MnGa2S2Se2 (space group P1)
functional: LC-ωPBE
lowest Γ-point phonon frequency excluding acoustic modes (imaginary reported as negative): 90.12 cm⁻¹

SrBiFeSnO6 (space group R3)
functional: PET-OMat-S (machine-learned potential)
remark: not the ground state
lowest Γ-point phonon frequency excluding acoustic modes (imaginary reported as negative): 97.00 cm⁻¹